Calculated properties

TaTi<sub>4</sub>N<sub>4</sub> (space group I4/m), neutral Ti vacancy, 36-atom simulation cell
functional: HSE12s
average DOS within approximately ±0.4 eV of the Fermi level: 0.339 states/eV per atom

vanadium(III) oxyfluoride (space group P4<sub>1</sub>2<sub>1</sub>2), (001) surface, 4.6 Å thick film
functional: WC
net magnetization: 0.7 μB/atom

Sn<sub>2</sub>Ni<sub>2</sub>NbY (space group R3m), neutral Sn interstitial, 24-atom simulation cell
functional: r²SCAN
largest displacement of a host atom: 2.371 angstrom

HfNb2MoC4 (space group C2/m)
functional: r²SCAN
unit cell dimension a: 10.50 angstrom
lattice constant b: 3.166 angstrom
c-axis lattice parameter: 5.513 angstrom
density: 9.354 g/cc
mean nearest-neighbour (NN) spacing: 2.214 angstrom
conventional-cell β: 100.0 degrees

Pb3TeO4I2 (space group C2), neutral I-on-Pb antisite (site 2 of 3), 30-atom cell, from the pure elements
functional: HSE
remark: doubtful: it includes the strain energy of another functional's geometry
defect formation energy: 3.9 eV

Bi<sub>2</sub>Si<sub>3</sub>O<sub>9</sub> (space group P6<sub>3</sub>/m), Si-site Au, 1/6 substitution
functional: DFT-LDA
M<sub>tot</sub> per cell: 1 μB
largest on-site spin moment: 0.259 μB

Ti4GaGeN2 (space group P-6m2), (11-20) surface, 7.5 Å film
functional: PET-OMAD-S (machine-learned potential)
specific surface energy: 2.2 J m⁻²

Mg2GaGe (space group P21/m), (010) surface, 7.9 Å film
functional: r²SCAN+SOC
average DOS within approximately ±0.2 eV of the Fermi level: 0.395 states/eV per atom

Cu<sub>2</sub>Au<sub>4</sub>Ag<sub>4</sub>Mn (space group Cm)
functional: HSE
net magnetization: 0.4 μB/atom

ZnRuSc<sub>4</sub> (space group P4/mmm), (101) surface, 12.4 Å thick film
functional: r²SCAN+D3(BJ)
electron work function: 3.0 eV

VW (space group Pm-3m), neutral B interstitial, 32-atom cell
functional: DFT-LDA
average DOS within approximately ±0.4 eV of the Fermi level: 0.796 states/eV per atom

CsCl-type ruthenium monosilicide, Si-site Ag, 1/16 substitution
functional: r²SCAN+rVV10
average DOS within approximately ±0.4 eV of the Fermi level: 0.208 states/eV per atom

BaNiF6 (space group R-3m), (11-20) surface, 3.7 Å film
functional: GGA-PBEsol
valence band maximum below the vacuum level: 8.0 eV

purple plague (AuAl<sub>2</sub>) (space group Fm-3m), Au-site Hf, dopant: Hf, 12.5%
functional: r²SCAN
remark: doubtful: the k-mesh, or the interpolation on it, may be too coarse
average DOS within approximately ±0.4 eV of the Fermi level: 0.301 states/eV per atom

MnBaP<sub>2</sub>O<sub>7</sub> (space group P-1), neutral antisite P on the Mn sublattice, 44-atom supercell, elemental reference states
functional: r²SCAN
defect formation energy: 4.6 eV

MnTiO<sub>4</sub> (space group P2/c), (001) surface, 9.7 Å thick film
functional: HISS
remark: not the ground state
computed energy gap: 3.1 eV

AlTlAgCuS<sub>4</sub> (space group I-4)
functional: OFR2
average volume per atom: 21 Å³ per atom

RuTaGe (space group P-6m2), (11-20) surface, 4.3 Å thick film
functional: r²SCAN
mean nearest-neighbour (NN) spacing: 2.578 angstrom
film thickness t from the outermost nuclear positions: 2.815 angstrom
smallest interatomic separation: 2.546 angstrom

Rh<sub>8</sub>Y<sub>3</sub>Mg (space group Cm), neutral Rh vacancy (site 1 of 4), 36-atom supercell, elemental reference states
functional: N12
remark: doubtful: it includes the strain energy of another functional's geometry
defect formation energy: 2.1 eV

La2AgGa2 (space group C2/m), neutral Ga vacancy (9-fold site), 30-atom cell, from the pure elements
functional: GGA-PBEsol
defect formation energy: 1.9 eV

InMnTi<sub>2</sub> (space group P4/mmm), In-site Zn, 1/8 substitution
functional: MACE-MPA-0 (machine-learned potential)
remark: doubtful: it relaxed to a cell whose proportions differ from the given one's by over 8%
substitutional energy: -0.1 eV

barium manganite (space group R3m), neutral Mn vacancy (site 3 of 3), 30-atom supercell, elemental reference states
functional: HSE
remark: doubtful: it includes the strain energy of another functional's geometry
defect formation energy: 10.2 eV

Al<sub>2</sub>Ni<sub>2</sub>PtCoMn<sub>2</sub> (space group P-4m2)
functional: GGA-PBEsol
average DOS within approximately ±0.4 eV of the Fermi level: 0.527 states/eV per atom
spin polarisation of the electronic states near the Fermi level: 9.25 %
largest on-site spin moment: 3.177 μB

SnPtRuSc (space group I-4m2), neutral antisite Ru on the Sc sublattice, 32-atom supercell, elemental reference states
functional: r²SCAN
defect formation energy: 3.2 eV

V3Te2 (space group I4/mmm), sheet, 2 layers
functional: HSE06+D3(BJ)
electron work function: 4.1 eV

Ga<sub>4</sub>SrBaO<sub>8</sub> (space group P-31m), neutral Li interstitial, 42-atom supercell, elemental reference states
functional: HSE
remark: doubtful: it includes the strain energy of another functional's geometry
defect formation energy: 1.2 eV

Cu<sub>2</sub>CaSiS<sub>4</sub> (space group I-42m), neutral Si vacancy, 32-atom simulation cell
functional: GGA-PBEsol
remark: doubtful: the moment doesn't fit the electron count, so bands are partly filled on this k-mesh
M<sub>tot</sub> per cell: 2.168 μB
largest on-site spin moment: 0.139 μB

PtSn<sub>2</sub>Se<sub>6</sub> (space group P-31m), isolated sheet, 4-layer-thick film
functional: r²SCAN+rVV10+SOC
valence band maximum below the vacuum level: 6.1 eV

AgPd<sub>5</sub>Ca<sub>6</sub>, (010)-oriented slab, approximately 15 Å thick, {110} in cubic notation, with strontium replacing the outermost calcium
functional: GGA-PBEsol
average DOS within approximately ±0.2 eV of the Fermi level: 0.326 states/eV per atom

KGeVCl<sub>6</sub> (space group P312), (11-20) surface, 13.0 Å thick film
functional: r²SCAN
electron affinity: 5.2 eV

CoSrGe<sub>2</sub> (space group R-3m), (11-20) surface, 4.0 Å thick film
functional: GGA-PBEsol
remark: doubtful: the average over energy may be far from the value at the Fermi level itself, and can even change the other way
average DOS within approximately ±0.2 eV of the Fermi level: 0.919 states/eV per atom

MgTmSn (space group I4/mmm)
functional: r²SCAN
E<sub>form</sub>: -0.6 eV/atom